DFT results

crystal	space group	system	method	result
tetragonal Ir1 Ni2 Rh1	No. 119	Au<sub>Rh</sub> defect, site fraction 1/9	DFT (PBEsol)	electronic DOS in a window of about ±0.4 eV centered on the Fermi energy 1.380 states/eV per atom
monoclinic Al2 Cu1 Ga1 Hf3 Rh2	No. 8	V<sub>Hf</sub> (q = 0) defect (site 2 of 2), 27-atom simulation cell	vdW-DF-cx	electronic DOS in a window of about ±0.4 eV centered on the Fermi energy 0.491 states/eV per atom
tetragonal Fe2 Mn1 Ni2(110) slab	No. 123	6.9 Å thick	DFT (r2SCAN)	net magnetic moment μ 2.28 μB per atom
rhombohedral Na1 O6 Sr3 Ta1	No. 167	-	hybrid DFT (HSE06)	computed widest DOS gap near the Fermi level E<sub>F</sub> 5.469 eV; computed HOMO-LUMO energy gap ΔE<sub>HL</sub> 5.469 eV
monoclinic As1 Ba1 Pt3	No. 15	Au<sub>Pt</sub> defect (9-fold site), site fraction 1/18	DFT (PBEsol)	electronic DOS in a window of about ±0.4 eV centered on the Fermi energy 0.469 states/eV per atom
tetragonal Ag3 Zr2	No. 139	-	hybrid DFT (HSE06)	electronic DOS in a window of about ±0.2 eV centered on the Fermi energy 0.428 states/eV per atom
orthorhombic Al2 Ir1 Sc1	No. 63	-	DFT (LDA)	electronic DOS in a window of about ±0.2 eV centered on the Fermi energy 0.590 states/eV per atom
AgCu2PS4	Pmn21	-	HSE12	computed widest DOS gap near the Fermi level E<sub>F</sub> 2.933 eV; computed HOMO-LUMO energy gap ΔE<sub>HL</sub> 2.933 eV